Simulation summary

r²SCAN+rVV10 predicts that the etch step *CoBr + *Br → CoBr2(g) (the Co is an adatom, and takes Br from the terrace) on Co(0001) with 1.2 Br per nm² on its terrace (0.84 nm² cell) (remark: the saddle may be that of another motion) has an interatomic Co-Br distance in the activated complex (bond made by the reaction) of 3.52 Å, a Co–Br distance at the saddle point, shorter of two bonds broken by the reaction of 2.47 Å, a Co-Br distance at the transition state, a bond that the reaction breaks, longer of two of 2.51 Å and a lower bound on the magnitude of the transition-state imaginary frequency of 38 cm^-1.